HSE06 on r2SCAN geometries run on amorphous phase of In-Ga-Zn-O with 3:1:1 cation stoichiometry, Ga atom (bonded to 5 O at 1.90 to 2.05 Å), defect-free, melt-quenched sample 1 (remark: such values missed their lab check; a learned potential made the glass) finished: ⁷¹Ga QCC (C_Q) = 16.7 MHz
transition-state theory on r2SCAN+rVV10 run on clean molybdenum (110) surface, reaction MoCl5 → MoCl4* + Cl*, at a gas pressure of 10 Pa, in a 1.12 nm² simulation cell (remark: this method missed its lab check on sticking probabilities; a lower, reacted state exists; an upper limit; no saddle was found) finished: log10 of the reactive sticking coefficient at 250 °C = 0.0
r2SCAN+rVV10 run on low-k organosilicate glass (SiCOH) with a 1:1 CH3:Si ratio (Si22C22O33H66 supercell), one Ne atom, at the bottleneck of one simulation cell, centered 1.87 Å from the nearest atom of the unperturbed glass, shortest guest–host contact Ne···H 2.29 Å (remark: the glass is a bond-switching model; the gas only turns or shifts at the saddle) finished: jump distance = 0.6 Å, largest net host-atom displacement for the hop across the barrier = 1.0 Å, single-hop migration barrier from the shallower site (coarser settings) = 0.00 eV, energy barrier for that single jump from its lower-energy side at coarser settings = 0.02 eV
rev-vdW-DF2//r2SCAN+rVV10 run on Si(100)-(2×1), with one H on each dimer atom, reaction Si-H* + SiHCl3 → Si-SiHCl2* + HCl (ligand exchange on a hydrogen-ended surface), 1.18 nm² cell (remark: not checked against measurements) finished: reactant adsorption energy (negative if bound) = -0.29 eV, ΔE_rxn from the separated reactants to the separated products = 0.50 eV, energy of reaction from isolated reactants to adsorbed products, before any product desorbs = 0.37 eV, E_des (product) = 0.13 eV
GGA-PBEsol run on cubic C (carbon) (Fd-3m), shear plane (111), shear direction [11-2], remaining stresses zero finished: true shear stress at a shear strain of 21% = 78.9 GPa, true shear stress at a shear strain of 24.5% = 85.1 GPa, true shear stress at a shear strain of 28% = 89.3 GPa, true shear stress at a shear strain of 31.5% = 92.3 GPa, true shear stress at a shear strain of 32.6% = 92.7 GPa, true shear stress at a shear strain of 33.2% = 92.7 GPa
r2SCAN+rVV10 run on Rh(111) (one adatom), reaction Rh(hfac)2* + Hhfac(g) → Rh(hfac)3* + 0.5 H2(g) at the added Rh atom (originally bonded to 3 Rh), 1.55 nm² supercell (remark: not checked against measurements; a state may be metastable; crowded by its periodic images; its electronic state is in doubt; r2SCAN+rVV10's magnetism here may be an artefact) finished: ΔE of ligand uptake = -0.92 eV
HSE06//r2SCAN+rVV10 run on H-adsorbed wurtzite ZnO(10-10) (8.9 atoms/nm², initially bare), 1.34 nm² supercell finished: shift of the vacuum level from the unmodified surface, relative to the potential deep in the slab = 0.66 eV
LAK on r2SCAN geometries run on amorphous phase of In-Ga-Zn-O with 1:1:2 cation stoichiometry, In atom (bonded to 6 O; 3.42 Å from the defect) at an O vacancy holding two H (charge 0; as two H on metals; the missing O was bonded to 2 In and 2 Zn; nearest metals Zn at 2.1 Å, Zn at 2.2 Å, In at 2.2 Å, In at 2.5 Å and Zn at 3.5 Å) (remark: such values missed their lab check, which had only other elements; a learned potential made the glass) finished: ¹¹⁵In NMR quadrupolar coupling parameter C_Q = -122 MHz
ωB97M-V/SMD//B3LYP-D4 with no outer waters run on neutral complex [HfCl(OH)3(H2O)2] in water, singlet state, distorted octahedral geometry finished: WBI(Hf–Cl) = 0.62, WBI_min(Hf–OH) = 0.81, highest WBI among the Hf–OH bonds = 0.88, Hf–O(water) Wiberg bond order = 0.30
DD-PBE0 run on interstitial F in a-InGaZnO4 at a reduced density of 4.75 g/cm³, site where it relaxes to a fluoride ion in charge state -1, d(F–Zn) = 2.19, 2.37 Å, d(F–In) = 2.22 Å, EF = E_CBM, μ_F = ½E(F2) (remark: a learned potential made the glass; not checked against measurements; one site in one model) finished: formation energy of the defect in the -1 charge state = -4.04 eV
r²SCAN run on amorphous In-Ga-Zn oxide (In:Ga:Zn = 5:1:3), O atom (bonded to 3 In and 1 Zn; 3.47 Å from the defect) at interstitial H (charge -1; as H on metal; nearest metals In at 2.0 Å, In at 2.1 Å, In at 2.3 Å, Zn at 2.8 Å and Ga at 3.4 Å) (remark: such values missed their lab check; a learned potential made the glass; usually not the lowest form at this charge) finished: ¹⁷O quadrupole coupling constant (C_Q) = 2.14 MHz, quadrupole asymmetry parameter η = 0.77
r2SCAN+rVV10 run on clean ruthenium (0001) surface, inhibitor layer of trimethoxy(propyl)silane (bound by Si(nPr)(OMe)3 → SiC6H15O3* + ½ H2), lateral cell area 1.57 nm², 0.6 molecules per square nanometre finished: mean carbon-ruthenium bond length to the surface = 2.17 Å, mean oxygen-ruthenium bond length to the surface = 2.23 Å, average Bader charge on each molecule's largest adsorbed fragment = -0.31 e, shift in the slab cell's dipole moment on inhibitor coverage, relative to the uninhibited surface (positive end towards vacuum counted as positive) = 1.10 e Å
GGA-PBEsol run on W5Si3 (I4/mcm), randomly placed Si vacancies, 6.2 per 100 lattice sites, or 17% of the Si sites finished: shortest Si–Si distance = 2.43 Å, shortest Si–W distance = 2.44 Å, shortest W–W distance = 2.41 Å
ωB97X-D3(BJ) run on gaseous SnHBr3⁺, doublet, cation of: tribromohydridotin finished: maximum bond angle θ(Br-Sn-H) = 124 deg
PBE0-D3(BJ)//ωB97X-D3(BJ) run on gas-phase dissociative ionization e⁻ + SnMe3(NCO) → SnMe2(NCO) + CH3⁺ + 2 e⁻ (remark: not checked against measurements) finished: minimum energy thermochemically required for the reaction at 0 K = 12.85 eV
RPBE//rev-vdW-DF2 run on adlayer of TiCp on Si-terminated TiSi(210) (axes b < c < a), supercell area of 1.95 nm² (remark: not checked against measurements) finished: ΔEf per adsorbate at 3.6 nm^-2 vs. Ti(s), CH4(g), H2(g), mean = 5.85 eV
r2SCAN+rVV10 on rescaled r2SCAN geometries run on cubic RuAl (ruthenium monoaluminide) (Pm-3m), interstitial boron atom, most stable position, B coordination: 2 Al + 4 Ru, B precursor: B2H6, by-product: H2 (remark: not checked against measurements) finished: E_sol (no ZPE) = 0.93 eV, solution energy E_sol with r²SCAN ZPE = 0.61 eV
r2SCAN ΔSCF run on GaAs (gallium(III) arsenide), gallium vacancy, charge -3, atom: As with 3 Ga at 2.42 Å, 2.2 Å from the defect (remark: such values missed their lab check; one k-point can split like atoms by about 0.3 eV) finished: As 3d core-level shift (CLS) referenced to the ideal bulk crystal = -1.32 eV, initial-state term of ΔEB(As 3d) (defective minus perfect crystal) = -1.28 eV, ΔEB(As 3d) due to final-state effects (vs. the pristine host) = -0.04 eV
ωB97M-V//r2SCAN+rVV10 run on fluorinated (010)-oriented beta-phase Ga2O3, fluorine areal density 11.6×10¹⁴ cm⁻², ligand transfer F* + Al(C2H5)3 → C2H5* + AlF(C2H5)2, which hands C2H5 to a top Ga atom (originally bonded to 3 F and 2 O), 1.37 nm² supercell (remark: r2SCAN+rVV10 missed its lab check on barriers; the saddle may be that of another motion; the surface is metastable, as it has a lower form) finished: TS energy relative to separated reactants = -2.44 eV, transition-state energy relative to the adsorbed products = 0.64 eV, overall barrier including desorption (largest rise from any state to a later one) = 1.88 eV
harmonic transition-state theory on r2SCAN+rVV10//rev-vdW-DF2 run on CHCHCHCHCH(ads) → CHCHCHCCH(ads) + H(ads) on hexagonal MoSi2(10-11) (Si termination) (remark: the same calculation in rev-vdW-DF2 missed its lab check on barriers) finished: log10(k1/s⁻¹), forward step, T = 200 °C = 3.7, log10(k1/s⁻¹), forward step, T = 300 °C = 5.3, log10(k1/s⁻¹), forward step, T = 400 °C = 6.5, log10(k_rev/s⁻¹) at 300 °C, per site at unit coverages = 2.0
HISS run on dangling bond of N3≡Ga• type near the Si3N4 interface with both polar faces of GaN, 0.6 Å into the GaN from interface 1, the Ga face, (0001), of GaN against Si3N4, total charge 0, reaction: Ga• + H2O → Ga-OH + H (remark: one path at one site in one model; the bonds that change differ from those named; the released atom ends up bonded, not free; not checked against measurements) finished: TS energy referenced to the separated reactants, neutral dangling bond and gas-phase H2O = 0.85 eV
r²SCAN run on GaN (gallium(III) nitride), interstitial aluminum atom finished: Bader charge of the Al atom in charge state +3 = 2.50 e, Bader charge of the Al atom in charge state +1 = 2.49 e
optB88-vdW//r2SCAN+rVV10 run on amorphous Si3N4 slab with coverages of 4.3 NH2 nm⁻² and 4.3 NH nm⁻², holding the Mo(cht)(CO)2 fragment left when Mo(cht)(CO)3 loses CO, reaction Mo(cht)(CO)2* + H2 → Mo(cht)(CO)2(H2) (which leaves the surface), surface cell area 1.16 nm² (remark: not checked against measurements; its edge-sharing tetrahedra may be unusually reactive; one patch of a glass that a learned potential made; the slab has a lower form) finished: reaction energy with the products still adsorbed, referenced to the separated reactants = 0.57 eV, ΔE_rxn (separated reactants → separated products) = 1.32 eV, byproduct desorption energy, E_des = 0.75 eV
ωB97X-D3(BJ) run on gaseous TaCl⁻, quartet, anion of: tantalum monochloride finished: ZPVE = 0.017 eV, harmonic vibrational wavenumber = 273 cm-1
r2SCAN-D4//rev-vdW-DF2 run on Mn(CO)5I in the solid state, molecular crystal, space group Cmcm, 2 formula units per primitive cell (remark: the same calculation in rev-vdW-DF2 missed its lab check on differences between like compounds) finished: sublimation energy excluding zero-point and thermal contributions = 73.4 kJ/mol, enthalpy change on sublimation at 298 K = 68.6 kJ/mol, D4 dispersion contribution to the static sublimation energy = 43.6 kJ/mol
PBE0-D3(BJ)//ωB97X-D3(BJ) run on gaseous BrO2, name: bromine dioxide (remark: not checked against measurements) finished: vertical ionization potential = 10.56 eV, adiabatic IE = 10.55 eV, EA (vertical) = 2.07 eV, adiabatic electron affinity (AEA) = 2.34 eV, vertical detachment energy of the anion = 2.49 eV
ωB97X-D3(BJ) run on transition state of the gas-phase protolysis RuCp2 + HI → RuCpI + CpH, reaction path with 2S+1 = 1 finished: H-C distance (forming bond) = 1.14 Å, Mayer bond order of the developing hydrogen–carbon bond = 0.77
PW6B95-D3(BJ)//ωB97X-D3(BJ) run on gas-phase ligand-exchange reaction Al(C2H5)3 + SiH2Cl2 → Al(C2H5)2Cl + SiH2ClCH2CH3 (remark: not checked against measurements) finished: molar reaction enthalpy ΔrH at T = 298 K = -95.9 kJ/mol
transition-state theory on rev-vdW-DF2//r2SCAN+rVV10 run on amorphous SiO2 with 4.1 OH per nm², bis(ethylcyclopentadienyl)ruthenium adsorbed on a full inhibitor layer of trimethoxy(phenyl)silane (bound by SiPh(OMe)3 + H* → SiC8H11O2* + CH4O; 2.1 per nm²), less one molecule per cell,, 1.45 nm² cell (remark: not checked against measurements; one patch of a glass that a learned potential made; the reference layer relaxed to a lower form; the slab has a lower form; with estimated vibrations) finished: Arrhenius desorption activation energy of the intact molecule at 250 °C = 0.75 eV, log10(k_des/s⁻¹) for molecular desorption at 150 °C = 9.3, log10(k_des/s⁻¹) for molecular desorption at 250 °C = 11.0, log10(k_des/s⁻¹) for molecular desorption at 350 °C = 12.1
harmonic transition-state theory on rev-vdW-DF2 run on the reaction Ir(CH3C(O)CHC(CH2)O)(acac)* → Ir(acac)* + CH3C(O)CHC(CH2)O* on Al/Ir-terminated IrAl(110), acac: acetylacetonate (remark: this method missed its lab check on barriers; the barrier may be far too high, as the path may not begin at the reactant's lowest pose; DFT didn't follow the whole path) finished: log10(k1/s⁻¹), forward step, T = 200 °C = -4.0, log10(k1/s⁻¹), forward step, T = 300 °C = -1.0, log10(k1/s⁻¹), forward step, T = 400 °C = 1.1, log10(k_rev/s⁻¹) at 300 °C, per site at unit coverages = -2.4
PBEsol on HSE06 geometries run on 4H-carborundum, arsenic-on-silicon substitution next to an interstitial nitrogen atom, 4H polytype, charge +1, spin 1/2, on the quasi-cubic site of Si, about C1 symmetry, nucleus: As with 4 C at 1.84 to 1.92 Å, part of the defect, 1.84 Å from the atom with the most spin finished: eQV_zz/h at the ⁷⁵As nucleus = -39.8 MHz, net spin within the atom's Voronoi cell = 0.005 electrons
TASK on r2SCAN geometries run on heavily phosphorus-doped 3C-SiC (F-43m) with 0.926% silicon-site substitution (4.5×10²⁰ cm⁻³), periodic neutral impurities, r2SCAN lattice of the undoped host, spin-orbit coupling neglected (remark: not checked against measurements) finished: penetration of the Fermi level into the conduction band of the impurity-free host with as many electrons in a uniform positive background = 0.325 eV